Simulation summary

At the HSE06 on r²SCAN geometries level, an O vacancy (charge +1; the missing O was bonded to 2 In and 1 Ga; nearest metals Ga at 1.8 Å, In at 2.1 Å, Zn at 3.3 Å, In at 3.5 Å and In at 3.7 Å) in amorphous InGaZnO4 of low density (4.75 g/cm³) (remark: not checked against measurements; a learned potential made the glass; this form is never the stable one in HSE06) shows an overall ESR hyperfine broadening from In, Ga and H nuclei (standard deviation σ) of 152.1 mT, an rms EPR linewidth ΔB_rms (whole pattern, In, Ga and H hyperfine structure, top-contributing nucleus left out) of 40.8 mT and a spin-density participation ratio normalised to a cell of about 170 atoms of 0.043.